Simulation summary

Calculations on Cu1 F6 Li1 Na1 (P-31c) with r2SCAN yield a spin polarization near EF of 98.04 % and a maximum atom-resolved spin moment of 0.591 Bohr magnetons.
Calculations on ordered Zn0.4Cd0.6Se0.1S0.1Te0.8 (P1) ((001) biaxial strain, ε = +1%) with PBEsol yield a calculated direct band gap of 0.707 eV.
Calculations on Co1 Cu1 Nb4 Ru2 (Amm2) with r2SCAN yield a D(E) averaged from about 0.2 eV below to about 0.2 eV above EF of 0.673 states/eV per atom.
With LDA, we obtain for ordered Cd0.5Hg0.5S0.5Te0.5 (P3m1) ((11-20) biaxial strain, ε = +1%) (remark: without LO-TO splitting) a highest-frequency Γ mode without LO–TO splitting of 249 1/cm.
With HSE03, we obtain for Ga3 Ir4 Zn1 (R-3m) a D(E) averaged from about 0.2 eV below to about 0.2 eV above EF of 0.123 states/eV per atom.
With HSEsol, we obtain for monoclinic Pt3Si ((001) biaxial strain, ε = +1.5%) a calculated band-gap energy of 0.00 eV.
Experimentally, unstrained Fe (cubic) has a density of 7.86 g/cm³ (293 K). With r2SCAN, we obtain for hcp Fe (P63/mmc) (+3% uniaxial strain parallel to [1-100]) a unit-cell edge length a of 2.484 Å, a c-axis length of 3.824 Å, a density of 9.249 g/cm³, an avg. NN distance rNN of 2.379 Å, a minimum distance from Fe to its nearest neighbors of 2.379 Å and a maximum first-shell bond length around iron of 2.484 Å.
Calculations on UAgGa (P63/mmc) with SevenNet-l3i5 (machine-learned potential) yield a cell volume per atom of 20.0 A^3/atom.
Calculations on Hg2 U1 (P6/mmm) with MACE-MPA-0 (machine-learned potential) (remark: without LO-TO splitting) yield a highest-frequency Γ mode without LO–TO splitting of 117 1/cm.
With SOGGA11-X, we obtain for ordered Mg0.2Hg0.8S (P3m1) (P3m1 atomic arrangement with 10% mixed pairs) a calculated band-gap energy of 2.50 eV.
Calculations on V9Ir (C2/m) with PET-OMat-S (machine-learned potential) yield a cell volume per atom of 13.4 A^3/atom.
With LAK, we obtain for C4H6Se (C2/c) (remark: doubtful: it includes the strain energy of another functional's geometry) a formation enthalpy of 0.01 eV/atom.
With PBEsol, we obtain for MgIrAgIn (F-43m) a D(E) averaged from about 0.4 eV below to about 0.4 eV above EF of 0.395 states/eV per atom.
Calculations on S4 Sn2 Te2 Zr1 (P-3m1) with r2SCAN+rVV10 yield a cell volume per atom of 26.0 A^3/atom.
Calculations on Cd1 Co3 O4 (R-3m) with LDA+U yield a cell volume per atom of 9.7 A^3/atom.
With PBEsol, we obtain for CmS2 (Fm-3m) an incompressibility of 77 GPa.